| Crystal | Symmetry | System | Theory | Remark | Result | expt. |
|---|---|---|---|---|---|---|
| HfNbCrN3 | P3m1 | +2% uniaxial strain along [0001], other dimensions held | SevenNet-l3i5 (machine-learned potential) | - | strain energy 2.874 meV atom⁻¹; longitudinal stress in uniaxial tension (+) or compression (−) 4.355 GPa | - |
| hexagonal VTaC₂ | P6̄, hexagonal | at 15 GPa | DFT-PBEsol | - | volume change -5.332 % | - |
| tetragonal K₂Li₂OI₂ | I4/mmm, tetragonal | - | PBEsol+D3 | - | V/N 27.3 Å3/atom | - |
| trigonal Sn₂GePb₅ | P3m1, trigonal | +1.5% uniaxial strain along [0001], other dimensions held | DFT (r2SCAN) | - | computed electronic band gap 0.00 eV | - |
| cubic indium monosulfide | Fm3̄m, cubic | - | LDA (VWN) | - | computed electronic band gap 0.00 eV | InS (orthorhombic, Pnnm): band gap = 1.9 eV |
| TiMoN2 | P-3m1 | - | DFT (LDA) | - | density of states within about 0.2 eV of the Fermi energy 0.273 states/eV per atom; Fermi-surface average of vF 3.660 10⁵ m/s | - |
| orthorhombic Ag₅CuSn₂ | Pmm2, orthorhombic | - | DFT-PBE | - | density of states within about 0.2 eV of the Fermi energy 0.290 states/eV per atom | - |
| Cd2SeTe | R3m | -1.5% biaxial strain in the (0001) plane | PET-OMat-S (machine-learned potential) | - | lowest zone-centre optic mode frequency (negative when imaginary) 30.00 cm⁻¹ | - |
| hexagonal RbYTe₂ | P6₃/mmc, hexagonal | - | MACE-MPA-0 (machine-learned potential) | without LO-TO splitting | highest phonon wavenumber at q = 0 (without LO–TO splitting) 185 cm⁻¹ | - |
| GaBN2 | P-6m2 | - | rev-vdW-DF2 | without LO-TO splitting | highest phonon wavenumber at q = 0 (without LO–TO splitting) 1033 cm⁻¹ | - |
| tetragonal tantalum arsenide | I4₁md, tetragonal | on the lattice of TaP | DFT-PBEsol | - | mean NN distance 2.516 Å; ⟨d⟩ from the As site to its 6 NNs 2.517 Å | - |
| rhombohedral Sb₂Se₂Te | R3m, rhombohedral | - | GW (G₀W₀@PBE) | doubtful: the step to a band edge, which was taken from another method's bands, may not hold here | computed electronic band gap 0.24 eV | - |